With DFT-PBE, we obtain for cubic perovskite AgMgF3 a formation energy of -2.47 eV per atom.
Calculations on KFeCoAs2 (space group P4/nmm) with DFT-r2SCAN yield a formation energy of -0.37 eV per atom.